Simulation summary

* tetragonal NbSc4P5 in I4/mmm: r²SCAN shear modulus 76 GPa, Young's modulus 186 GPa
* monoclinic Mo4WTaHgY9O32 in P2: PBEsol shear modulus 48 GPa, Young's modulus 129 GPa
* rhombohedral AuLuO2 in R-3m: r²SCAN shear modulus 32 GPa, Young's modulus 89 GPa
* rhombohedral Mo3SBr3 in R-3: r²SCAN shear modulus 9 GPa, Young's modulus 22 GPa
* trigonal Ti2MgN3 in P-3m1: r²SCAN shear modulus 179 GPa, Young's modulus 430 GPa
* orthorhombic Al9Ga3ZnSc2Si in Pmmm: r²SCAN shear modulus 42 GPa, Young's modulus 110 GPa
* G-type La2Si2O7: r²SCAN shear modulus 41 GPa, Young's modulus 107 GPa
* monoclinic NaHTe in P21/m: r²SCAN+rVV10 shear modulus 8 GPa, Young's modulus 21 GPa